Formula & Space group & Case & Theory & Remark & Result \\
\hline
NiAs-type magnesium telluride & - & (10-10) surface plane, 14.5-Å-thick slab & HSE & - & ionisation energy 6.12 eV \\
intermetallic Ni3CuAl4 & R-3m & - & MS2 & - & E_form -0.55 eV per atom \\
potassium iridium oxide (K4IrO4) & I4/m & (100) surface plane, 7.8-Å-thick slab & PW91 & - & highest spin moment of any atom 1.553 μ_B \\
Pt4SSe3Te4 & P3m1 & neutral copper interstitial defect, 36-atom supercell, elemental reference states & LDA & doubtful: it includes the strain energy of another functional's geometry & E_f 1.10 eV \\